We ran r2SCAN+rVV10 on BaBiPd in Pnma, No. 62 and found that its magnetization M is 0.0 μB per atom.
When H2Na2O in Pm, No. 6 is calculated with GGA-PBEsol, the magnetization M is 0.0 μB per atom.
We ran r²SCAN on OTi3 in R-3, No. 148 and found that its magnetization M is 0.0 μB per atom.
When Cs3NaTe2 in Cmcm is calculated with r²SCAN, the magnetization M is 0.0 μB per atom.
We ran r2SCAN+rVV10 on Cl2CsCu2I in P21/m, No. 11 and found that its magnetization M is 0.0 μB per atom.
When Ag2MgI4 in I-42m is calculated with r2SCAN+rVV10, the magnetization M is 0.0 μB per atom.
We ran r2SCAN+U on F4FeH in Imma, No. 74 and found that its magnetization M is 0.0 μB per atom.
We ran optB86b-vdW on rhombohedral FLaO and found that its magnetization M is 0.0 μB per atom.
When B6Mo2Th in Immm, No. 71 is calculated with r²SCAN, the magnetization M is 0.0 μB per atom.
We ran r2SCAN+rVV10 on FOSb in P41, No. 76 and found that its magnetization M is 0.0 μB per atom.
When CaCsSb in P63/mmc, No. 194 is calculated with r2SCAN+rVV10, the magnetization M is 0.0 μB per atom.
When InNi5P in P4/mmm, No. 123 is calculated with r²SCAN, the magnetization M is 0.0 μB per atom.
We ran r2SCAN+rVV10 on KSe4TaTl2 in I-42m, No. 121 and found that its magnetization M is 0.0 μB per atom.
We ran r2SCAN+D4 on AsMoTe in P63/mmc, No. 194 and found that its magnetization M is 0.0 μB per atom.
We ran r²SCAN on KLiPtS3 in Cmcm, No. 63 and found that its magnetization M is 0.0 μB per atom.
We ran r²SCAN on CaPPd in P63/mmc, No. 194 and found that its magnetization M is 0.0 μB per atom.
When Heusler CaLi2Sn is calculated with HSE, the magnetization M is 0.0 μB per atom.
We ran r2SCAN+U on NiF2 in R-3m (remark: the magnetic order is undecided) and found that its magnetization M is 0.7 μB per atom.
We ran rev-vdW-DF2 on BF7Sn2 in P31m, No. 157 and found that its magnetization M is 0.0 μB per atom.
We ran optB86b-vdW on verbeekite (PdSe2) and found that its magnetization M is 0.0 μB per atom.
We ran r2SCAN+rVV10 on LiMg4Sb3 in R-3m, No. 166 and found that its magnetization M is 0.0 μB per atom.
We ran r2SCAN+rVV10 on PbAl2S4 in I4 and found that its magnetization M is 0.0 μB per atom.
We ran r²SCAN on Hg2O8Pt3 in P63/mmc, No. 194 and found that its magnetization M is 0.0 μB per atom.
When B2CaF2O3 in P31m, No. 157 is calculated with r²SCAN, the magnetization M is 0.0 μB per atom.